[r²SCAN] (100)-oriented MgTi2O2(PO4)2 surface [P21/c], terminated by a half layer of Mg, with O beneath, from the bulk band edges: EA = 4.92 eV
[HSE06] CoPO3F·3H2O [P-1], (101) surface, ending in O over FH, from the bulk band edges: EA = 2.06 eV
[r2SCAN+U] (111)-oriented CaCoTe2O8 surface [Cmmm], terminated by a half layer of CoO2, with O beneath, from the bulk band edges: EA = 5.96 eV
[r²SCAN] LiTbO2 [Pnma], (011) surface, ending in O over Li, from the bulk band edges (remark: 4f levels left out): EA = 0.51 eV
[r²SCAN] (100)-oriented Sc4O4S3 surface [Amm2], terminated by a half layer of ScO, with S beneath, from the bulk band edges: EA = 3.44 eV
[HSE06] MnV2O4 [I41/a], (110) surface, ending in half a plane of Mn over 2 O, from the bulk band edges: EA = 2.15 eV
[HSE06] (001)-oriented C18H10Cl8CuF4N2S2 surface [P-1], H-terminated, with H (out of CH), C (out of CuC2), C (out of CH), N, C, C (out of CCl) and H beneath, from the bulk band edges: EA = 3.35 eV
[HSE06] Sr6Pt(CN2)2N3 [P21212], (010) surface, ending in N over C, N and Sr, from the bulk band edges: EA = 2.25 eV
[HSE06] silver palladium gallium oxide (AgPdGaO4) [Imma], (101) slab, terminated by a half layer of Ga, with Ag beneath, from the bulk band edges: EA = 4.23 eV
[HSE06] Ca-Mn-Bi compound CaMn2Bi2 [P21/m], (100) slab, Ca-terminated, with 2 Bi beneath, from the bulk band edges: EA = 1.63 eV
[HSE06] (110)-oriented Sc2GeO5 surface [C2/c], O-terminated, with Ge beneath, from the bulk band edges: EA = 2.58 eV
[HSE06] cesium manganese tin telluride (Cs2MnSnTe4) [Fddd], (010) slab, terminated by 2 Te, with Cs2MnSn beneath, from the bulk band edges: EA = 3.76 eV